Computed values

LaRhSi3 [I4mm] by DFT (r2SCAN) -> formation energy per atom -0.86 eV atom⁻¹
CsYZnTe3 [Cmcm] by r2SCAN+rVV10 -> formation energy per atom -1.31 eV atom⁻¹
V4B8H [Fmm2], without spin polarization by DFT (r2SCAN) -> formation energy per atom -0.55 eV atom⁻¹
akimotoite (MgSiO3) [R-3] by DFT (r2SCAN) -> formation energy per atom -2.96 eV atom⁻¹; vs measured: formation enthalpy = -1486.6 kJ/mol, or -3.0815 eV/atom (ilmenite, 298.15 K)
Rb2LiPS4 [P42/nnm] by r2SCAN+rVV10 -> formation energy per atom -1.07 eV atom⁻¹
ThNBr [P4/nmm] by r2SCAN+rVV10 -> formation energy per atom -2.27 eV atom⁻¹
PuFeC2 [Amm2] by DFT (r2SCAN) -> formation energy per atom -0.13 eV atom⁻¹
AlSi3C4 [P-43m] by DFT (r2SCAN) -> formation energy per atom -0.07 eV atom⁻¹
ZnSc2Al2O7 [R3m] by DFT (r2SCAN) -> formation energy per atom -3.20 eV atom⁻¹
Na2Au [I4/mcm] by DFT (PBE) -> formation energy per atom -0.28 eV atom⁻¹
CrTh2N3 [Immm] by DFT (r2SCAN) -> formation energy per atom -1.61 eV atom⁻¹
double perovskite Sr2YSbO6 by DFT (r2SCAN) -> formation energy per atom -2.94 eV atom⁻¹
ZnThN2 [P3m1] by DFT (r2SCAN) -> formation energy per atom -1.02 eV atom⁻¹
LuZrSb [P4/nmm] by DFT (PBE) -> formation energy per atom -0.74 eV atom⁻¹
KNa3Th2P4 [P-3m1] by r2SCAN+rVV10 -> formation energy per atom -0.99 eV atom⁻¹
Co5Si2B [I4/mcm] by DFT (r2SCAN) -> formation energy per atom -0.29 eV atom⁻¹